| Crystal | Symmetry | Theory | γ [mJ/(mol K²)] |
|---|---|---|---|
| Nb2GeH2 | I4/mmm | PBEsol with the coupling to phonons | 10.85 |